Calculated properties

Compound	Space group	measured	Functional	Calculated VBM–CBM gap [eV]
triclinic Rb2Na4P6O18·6H2O	P-1	-	hybrid DFT (HSE06)	7.1
orthorhombic Mg5TiZn6	Cmmm	-	DFT (r2SCAN)	0.0
monoclinic Ac3Tc2O10	C2/m	-	hybrid DFT (HSE06)	1.0
C14H20N2O2	P21/c	-	hybrid DFT (HSE06)	4.0
cubic Pd3VTe4	P-43m	-	r2SCAN+rVV10	0.0
orthorhombic CrPuS3	Pnma	-	hybrid DFT (HSE06)	0.8
tetragonal Sr3Sc2O6	I4/mmm	-	GW (G0W0 from r2SCAN)	4.7
orthorhombic Ca2InGaTe5	Cmc2_1	-	hybrid DFT (HSE06)	1.1
InPSeS3	P1	-	hybrid DFT (HSE06)	3.1
monoclinic Ag2Cr2USe6	C2/m	-	hybrid DFT (HSE06)	0.9
WC-type tantalum mononitride	-	TaN (ε, hexagonal B35): band gap = 0 eV (a metal, no gap)	hybrid DFT (HSE06)	0.0
Cs2PaCl6	Fm-3m	-	hybrid DFT (HSE06)	3.4
Rb2SrZn3F12	R-3m	-	DFT (r2SCAN)	0.0
tetragonal La2Rh4Ga3Ge	P-4m2	-	DFT (r2SCAN)	0.0
tetragonal TlPaOS2	P4/mmm	-	hybrid DFT (HSE06)	2.3
Na3TeCl7	Cm	-	r2SCAN+rVV10	3.1
RhNpRuO6	P-31c	-	r2SCAN+U	0.2
trigonal Ti4In2CN	P-3m1	-	DFT (r2SCAN)	0.0
HfTi2Al5	I4/mmm	-	DFT (r2SCAN)	0.0
monoclinic Rb2Li2ThTe4	C2/m	-	hybrid DFT (HSE06)	2.1
Pd3Te4	Fd-3m	Pd1.5Te2 (alloy): band gap = 0 eV (a metal, no gap)	hybrid DFT (HSE06)	0.0
LiPd2Au5	I4/mmm	-	DFT (r2SCAN)	0.0
hcp krypton	P6_3/mmc	Kr (solid, Fm-3m): band gap = 11.7 eV	hybrid DFT (HSE06)	8.7
monoclinic KSbI4	C2/m	-	hybrid DFT (HSE06)	2.0
orthorhombic In2PaTaO8	Cmmm	-	hybrid DFT (HSE06)	4.6
double perovskite cesium sodium yttrium fluoride	-	-	GW (G0W0 from r2SCAN)	11.4
phosphophyllite (Zn2Fe(PO4)2·4H2O)	-	-	hybrid DFT (HSE06)	3.7
triclinic C20H18CoN6O10	P-1	-	r2SCAN+rVV10	1.6
monoclinic Ag2Cu3F10	C2/m	-	hybrid DFT (HSE06)	0.0
Ba2Rh3IrSn4	P-4m2	-	DFT (r2SCAN)	0.0
monoclinic SrLaBr5	P2_1/m	-	hybrid DFT (HSE06)	4.1
CaMgHgPb	F-43m	-	DFT (r2SCAN)	0.0